{"compound": "Mo(110) (clean surface)", "system": "MoO2Cl2 adsorbed on a full inhibitor layer of butanethiol (bound by BuSH → C4H9S* + ½ H2; 5.9 per nm²), less one molecule per cell,, supercell area of 1.54 nm²", "method": "r2SCAN+rVV10", "remark": "it binds more strongly between the inhibitors; the adsorbed precursor is ionized, so this holds only at about one per cell", "d(Mo_mol···H_inh), shortest [Å]": 3.21, "height of the precursor Mo atom above the topmost heavy atom of the undisturbed layer [Å]": 1.0, "Q_Bader(adsorbate) [e]": -0.60}